Computed values

DFT-r2SCAN predicts that an O atom (bonded to 2 In and 2 Zn; 2.65 Å from the defect) at an O vacancy (charge +2; the missing O was bonded to 3 In and 1 Zn; nearest metals In at 2.0 Å, Zn at 2.3 Å, In at 2.4 Å, In at 2.7 Å and In at 3.5 Å) in non-crystalline In-Zn oxide of metal composition In:Zn = 1:3 (remark: such values missed their lab check; a learned potential made the glass; includes a lasting rearrangement of the glass; the sign means little, as η is near 1) has a NQCC C_Q for ¹⁷O of 2.87 MHz and an asymmetry parameter of the nuclear quadrupole interaction of 0.99.
r2SCAN+rVV10 gives antipolar orthorhombic (Pbca) ZrO2 with La on 12.5% of the cation sites and compensating vacancies on 3.12% of the O sites (clamped to the polar phase's (111) plane at 0% biaxial strain, in its own lowest orientation, one quasi-random Zr28La4O62 cell) a cell volume normalized per cation site of 35.04 Å3 and a mean in-plane stress (tensile positive) of 0.1 GPa.
ωB97M-V/SMD//B3LYP-D4 predicts that the reaction of Al(OH)2(H2O)–NHAl(OH)2(H2O) (model compound for AlN) with HF and the H3O⁺ ion that cleaves the Al–N linkage in water (reactants plus 3 explicit H2O, preformed etchant complex conc. 1 M, incoming group attaches to the metal first) (remark: this method missed its lab check; includes the metal's uptake of water; the metal may hold too few waters; forms with a further bridge, which can be much lower, were left out) has a relative electronic energy of TS1 (Al–F bond forming, separated reactants = 0) of -140.6 kJ mol⁻¹ and an electronic energy of the exit-channel complex relative to the separated-reactant asymptote of -249.2 kJ mol⁻¹.
HSE06 on r2SCAN+rVV10 geometries gives polar orthorhombic (Pca21) HfO2 with Gd on 6.25% of the cation sites and compensating vacancies on 1.56% of the O sites (clamped to the polar phase's (111) plane at +3% biaxial strain, in its own lowest orientation, one quasi-random Hf30Gd2O63 cell) (remark: not checked against measurements) a total energy relative to the ferroelectric orthorhombic (Pca2_1) film of 0.0 meV per formula unit.
RPBE//rev-vdW-DF2 predicts that Si2Cl6* → 2 SiCl3* on Si-terminated C54 TiSi2(111) with 8.8 CH3/nm² preadsorbed (surface cell area 1.36 nm²) (remark: the surface itself rearranges; the layer rearranges into a higher form than its reference, and a lower one may exist; may include a further rebuilding of the surface; only an estimate, as no saddle converged) has an apparent activation barrier, referenced to the gas-phase reactant of 7.21 eV.
rev-vdW-DF2 predicts that the loss of one H atom from adsorbed CHOH to the Ir(100) surface, leaving HCO* and H* has a d_TS(O-H), breaking bond of 1.38 Å, a magnitude of the TS imaginary frequency with the slab atoms held fixed of 973 cm⁻¹, a net adsorbate charge at the transition state from Bader analysis of 0.04 e and a change in forward activation energy on including zero-point energy of -0.17 eV.
harmonic transition-state theory on r2SCAN+rVV10//rev-vdW-DF2 predicts that the loss of one H atom from adsorbed Rh(CH2CHCH2) to the Rh(100) surface, leaving Rh(CH2CHCH)* and H* (remark: the same calculation in rev-vdW-DF2 missed its lab check on barriers) has a log10(k_1/s⁻¹), forward step, T = 200 °C of 10.3, a log10(k_1/s⁻¹), forward step, T = 300 °C of 10.8, a log10(k_1/s⁻¹), forward step, T = 400 °C of 11.1 and a log10 k_b (s⁻¹ per site, unit coverages) at 300 °C of 8.3.
transition-state theory on r2SCAN+rVV10 with PBEsol's prefactor gives one Ir adatom on strained Pt(111) (ε_xx = ε_yy = +3%) (remark: not checked against measurements; functionals disagree on its spin; the slab's magnetism may be an artefact) a single-path hopping rate in the most favorable direction at 25 °C of 32 s⁻¹, a single-path hopping rate in the most favorable direction at 100 °C of 5300 s⁻¹, a single-path hopping rate in the most favorable direction at 250 °C of 1.8e+06 s⁻¹ and a single-path hopping rate in the most favorable direction at 400 °C of 4.6e+07 s⁻¹.
DFT-r2SCAN predicts that an O vacancy with added H near the interface of monoclinic HfO2(001) on amorphous SiO2 (0.7 Å into the monoclinic HfO2 from interface 1) (remark: one site in one model; the defect moves or rebonds away from this site; the passivant doesn't stay bonded at the defect; includes a wider rearrangement of the stack; its depth differs with its charge; not checked against measurements) has a passivation reaction energy (negative if exothermic) exchanging atoms with H2 molecules (Fermi level at mid-gap of monoclinic HfO2) of -0.01 eV.
DFT-r2SCAN gives a Hf atom (bonded to 5 O at 2.05 to 2.22 Å; 2.1 Å from the defect's centre; 2.8 Å into the monoclinic HfO2(001) from the electrode's outer plane) at an O vacancy (4.5 Å into the monoclinic HfO2(001) from the electrode's outer plane) in a stack of monoclinic HfO2(001) slab contacted on both sides by TiN(111) (remark: one small model of the interface) a Bader atomic charge Q_B(Hf) in the electronic ground state of 2.03 e and a number of electrons gained by the core-ionized atom in bands within ~1 eV of E_F of 0.56.
HSE06 (partly with r2SCAN force constants) + T-matrix gives the Al(Ga) defect in zincblende GaAs in F-43m, #216 (neutral charge state) (remark: not checked against measurements) a minimum resonant phonon-scattering frequency, sharp or broad, from the phase shifts δ(ω) of 3.5 THz.
harmonic transition-state theory on RPBE//rev-vdW-DF2 predicts that the cyclo[CH(CH3)CH2CH2CH2CH2]* → cyclo[C(CH3)CH2CH2CH2CH2]* + H* step on ZrSi2(021) (Si termination, axes c < a < b) has a log10 k_b (s⁻¹ per site, unit coverages) at 300 °C of 3.1 and a log10 of the reactive sticking coefficient at 300 °C of -16.2.
r2SCAN+rVV10 predicts that the ligand transfer F* + SiCl3(CH3) → Cl* + SiFCl2(CH3), which hands Cl to a top Mg atom (originally bonded to 5 F) on MgF2(110) slab (1.58 nm² surface cell) (remark: the ligand ends on another atom) has a zero-point correction to ΔE_r, non-interacting reactants to non-interacting products of 0.00 eV.
DFT-r2SCAN predicts that C on S's site next to C on S's site in 2H-WS2 in P63/mmc (2H polytype, at the measured lattice, charge -2, D3h symmetry, local vibrational mode: the 5th highest of 5, mostly of atoms other than the defect's C and C, in a phonon gap) (remark: its lab check passed, but had no case like this) has a ¹²C→¹³C isotope shift of the harmonic frequency with both defect C atoms substituted of -0.3 cm⁻¹.
rev-vdW-DF2 gives an ordered monolayer of the phosphonic acid C12H24F3O3P (R-PO(OH)2 → RPO3H* + ½ H2, R = 12,12,12-trifluorododecyl) on bare Ag(111) (4.63 molecules per nm², 1 per cell) (remark: this kind of calculation missed its lab check; such tilts were far too large) an inclination of the molecular tails to the surface normal of 37 deg.
r2SCAN ΔSCF on r2SCAN+rVV10 geometries gives a surface O atom (bonded to Ti, and to Ti of the adsorbate; 0.1 Å above the adsorbate-free surface's top heavy atom; one of 2 alike) beside the adsorbed product of the step O-H* + O-Ti(C5H5)(NMe2)2* → (O)2Ti(C5H5)(NMe2)* + HNMe2 (earlier: TiCp(NMe2)3 binds at O-H and loses NMe2 as HNMe2) on hydroxylated anatase TiO2(001) at a terminal OH coverage of 4.7 nm⁻² (at a coverage of 0.78/nm²) (remark: its lab check passed, but had no case like this; the real surface's full reconstruction is left out; the product may have lower forms) an O 1s core ionization energy (relative to the vacuum level of the surface with no adsorbate, calibrated using one experimental peak) of 535.49 eV, an E_B(O 1s) − E_B(substrate O 1s) of -0.16 eV, an initial-state contribution to the substrate-referenced oxygen 1s binding-energy shift of -0.37 eV and a final-state contribution to the O 1s core-level shift relative to the substrate peak of 0.21 eV.
RPBE//r2SCAN+rVV10 predicts that the reaction Me* + H* → CH4 (ligand's removal by adsorbed hydrogen; following CH4 → Me* + H*) on clean Al(111) (1.10 nm² surface cell) (remark: not checked against measurements) has an activation barrier of 0.95 eV and a reverse barrier from the adsorbed products of 2.02 eV.
r2SCAN+rVV10 gives β-Si3N4(0001) with 6.0 OH and 6.0 NH per nm², after adsorbing 2.7 HF per nm² (1.50 nm² surface cell) (remark: a rebuilt layer, which a real surface needn't reach; the starting surface has a lower form) a mean net atomic charge (Bader) before modification, surface Si that gains 1 added F neighbors of 3.23 e, a q_Si from Bader analysis, averaged over surface Si with 1 bonded added F, after modification of 3.27 e, a pre-modification average Si–N back-bond distance (bonds that remain unbroken) at surface Si sites that bind 1 added F of 1.735 Å and an avg. Si-N back bond length, modified surface, intact bonds, surface Si with 1 added F of 1.716 Å.
DFT-r2SCAN predicts that an extra Ir atom in amorphous InGaZnO4 (charge -1, Fermi level at mid-gap, mean over cells' lowest sites) (remark: not checked against measurements; a learned potential made the glass; charge or spin leaves the guest in some cells) has an E_sol vs. bulk Ir of 3.59 eV and an incorporation energy relative to an isolated Ir atom of -3.51 eV.
DFT-r2SCAN predicts that the 11 O atoms (those within 4 Å of the defect) at an O vacancy (charge 0; the missing O was bonded to 3 In; nearest metals In at 1.7 Å, In at 2.1 Å, In at 3.4 Å, In at 3.6 Å and In at 3.8 Å) in non-crystalline In-Zn oxide of metal composition In:Zn = 2:1 (remark: not checked against measurements; a learned potential made the glass; it may ionize in a larger cell) has a mean O 1s binding energy shift in the initial-state approximation, relative to the same atoms without the defect of -0.11 eV.
r2SCAN ΔSCF on HSE06 geometries gives an added N atom (bonded to 3 Si at 1.77 to 2.02 Å; 0.3 Å into the amorphous SiO2 from the interface at the Si face (0001) of 4H-SiC) at a C dangling bond (backed by three Si, a C adatom over a second-layer C) with N in place of the C (charge 0; 0.3 Å into the amorphous SiO2 from the interface at the Si face (0001) of 4H-SiC) in a stack of 4H-SiC/SiO2 heterostructure formed on the polar faces (remark: atoms' shifts narrowly missed their lab check; one small model of the interface; atoms move off their sites) a N 1s CEBE (zero at E_V of 4H-SiC, scale calibrated to one measured line) of 394.70 eV.
DFT-r2SCAN gives an In atom (bonded to 6 O; 3.26 Å from the defect) at an O vacancy with one H 4.1 Å away (charge -1; as H on metal; the missing O was bonded to 1 In and 2 Ga; the metals nearest to the vacant site are In at 1.6 Å, In at 1.6 Å, In at 2.9 Å, In at 3.2 Å and Ga at 3.5 Å) in non-crystalline In-Ga oxide of metal composition In:Ga = 2:1 (remark: not checked against measurements; a learned potential made the glass; metals trap two of the electrons, and in HSE06 such forms are almost never as stable as charge +1; without the cell's charged background, about 0.2 eV higher per unit of positive charge; with the core hole its sign may differ) an In 1s binding energy shift without final-state effects, relative to the In average in the defect-free film of 0.05 eV and a change in the atom's initial-state In 1s binding energy on introducing the defect of -0.21 eV.
LAK on r2SCAN geometries gives an In atom (bonded to 6 O; 3.61 Å from the defect) at an O vacancy (charge +2; the missing O was bonded to 1 In, 1 Ga and 2 Zn; nearest metals Ga at 2.3 Å, Zn at 2.3 Å, Zn at 2.5 Å, In at 2.6 Å and Zn at 3.1 Å) in a-In–Ga–Zn–O with cation ratio In:Ga:Zn = 3:2:1 (remark: such values missed their lab check, which had only other elements; a learned potential made the glass) a ¹¹⁵In quadrupole coupling C_Q (eQV_zz/h) of -192 MHz.
PBEsol (partly with r2SCAN force constants) + T-matrix and Boltzmann transport gives the Mg(i) defect in monoclinic HfO2 (1E20 defects/cc, defect charge +2, free-carrier scattering off) (remark: the same calculation in r2SCAN missed its lab check on dopants that give free carriers; the defect's scattering is probably a little low; the host's anharmonic force constants fit less well than usual) a mode-averaged phonon-defect scattering rate at 1.5 THz with only the interatomic force constants (IFCs) perturbed of 3.6 ns⁻¹, a mode-averaged phonon-defect scattering rate at 2 THz with only the interatomic force constants (IFCs) perturbed of 12 ns⁻¹, a mode-averaged phonon-defect scattering rate at 3 THz with only the interatomic force constants (IFCs) perturbed of 70 ns⁻¹, a mode-averaged phonon-defect scattering rate at 4 THz with only the interatomic force constants (IFCs) perturbed of 79 ns⁻¹, a mode-averaged phonon-defect scattering rate at 6 THz with only the interatomic force constants (IFCs) perturbed of 110 ns⁻¹ and a mode-averaged phonon-defect scattering rate at 8 THz with only the interatomic force constants (IFCs) perturbed of 110 ns⁻¹.
RPBE//rev-vdW-DF2 gives HCOOH* dissociation to CHOH* + O* on CO/Mo(110) with 10.7 CO species/nm² (surface cell area 1.12 nm²) a reverse barrier height, E_b,rev, from products at infinite separation on the surface of 1.33 eV and a transition-state destabilization relative to the clean surface, both energies referenced to the gas (positive = less stable) of 2.28 eV.
HISS gives Fe on Al's site in wurtzite AlN in P63mc (net spin 5 μB at charge 0 and 4 μB at charge -1) (remark: such values missed their lab check) an energy released on relaxing charge state 0 from the equilibrium geometry of charge state -1 to its own of 0.77 eV, a HR factor, q = 0, starting at the q = -1 geometry of 8.4, an effective phonon energy ħΩ in charge state 0, along the 0/-1 configuration coordinate of 86 meV, an energy released on relaxing charge state -1 from the equilibrium geometry of charge state 0 to its own of 0.76 eV, a HR factor, q = -1, starting at the q = 0 geometry of 8.7 and an effective phonon energy ħΩ in charge state -1, along the 0/-1 configuration coordinate of 81 meV.
DFT-r2SCAN gives VSi2 in P6_222, #180 (C40 crystal, stretched in the [10-10] direction, cell otherwise free to relax) a true tensile stress σ at ε = 1% of 3.64 GPa, a true tensile stress σ at ε = 2.5% of 8.48 GPa, a true tensile stress σ at ε = 5% of 15.1 GPa, a true tensile stress σ at ε = 7.5% of 20.1 GPa, a true tensile stress σ at ε = 10% of 23.6 GPa and a true tensile stress σ at ε = 12.5% of 25.9 GPa.
rev-vdW-DF2 on r2SCAN+rVV10 geometries predicts that one Cl2 molecule in organosilicate glass (SiCOH) with CH3/Si = 1 (Si22C22O33H66 model) (diffusion bottleneck in a single cell, its center 1.19 Å from the closest atom of the guest-free glass, closest contact d(Cl–H) = 2.64 Å) (remark: not checked against measurements; the glass is a bond-switching model; for the intact gas, which may also react with the glass; what the saddle joins is unconfirmed; the barrier is only a lower bound for its path; one of the path's saddles is unconfirmed, so the barrier may be too low; a lower path may be missing) has an activation energy for permeation, from the gas phase to the top of the easiest path through the glass of 0.48 eV and a percolation barrier for diffusion through the glass, measured from the deepest site of 0.87 eV.
DFT-r2SCAN predicts that a Zn atom (bonded to 5 O; to 6 O without the defect; 2.62 Å from the defect) at an O vacancy with one H 4.2 Å away (charge -1; as H on metal; the missing O was bonded to 1 In and 3 Zn; the metals nearest to the vacant site are Ga at 1.5 Å, In at 1.8 Å, Zn at 2.5 Å, Zn at 2.6 Å and Zn at 3.3 Å) in a-In–Ga–Zn–O with cation ratio In:Ga:Zn = 1:1:4 (remark: not checked against measurements; a learned potential made the glass; metals trap two of the electrons, and in HSE06 such forms are almost never as stable as charge +1; without the cell's charged background, about 0.2 eV higher per unit of positive charge; with the core hole its sign may differ) has a Zn 1s binding energy shift without final-state effects, relative to the Zn average in the defect-free film of -0.15 eV and a change in the atom's initial-state Zn 1s binding energy on introducing the defect of -0.15 eV.
r2SCAN with semicore states gives an O atom (bonded to 3 Ga at 1.79 to 2.02 Å) in amorphous In-Ga-Zn oxide (In:Ga:Zn = 1:3:2) (defect-free, quenched sample 6) (remark: such values missed their lab check; a learned potential made the glass) a NQCC C_Q for ¹⁷O of 6.43 MHz.
r2SCAN molecular dynamics gives the Si recoil in SiO2 (180-atom α-quartz-type supercell at 0 K, primary knock-on atom with 4 bonded O neighbors, impulse tilted approx. 3° from [11-20] and 56° from the direction toward one of them, Si atom at forward distance 4.9 Å and perpendicular distance 0.3 Å) a highest kinetic energy reached by any atom except the primary knock-on atom after a recoil of 32.6 eV of 2.4 eV, a highest kinetic energy reached by any atom except the primary knock-on atom after a recoil of 35.7 eV of 2.5 eV, a highest kinetic energy reached by any atom except the primary knock-on atom after a recoil of 39.1 eV of 1.2 eV and a highest kinetic energy reached by any atom except the primary knock-on atom after a recoil of 42.8 eV of 1.5 eV.
DFT-HSE06 gives the Rh(Ga) defect in ordered Ga0.5Al0.5Sb in P-4m2, #115 (alloy with an ordered atomic arrangement) (remark: a lower state may be missing) a highest stable defect charge state of 1 e.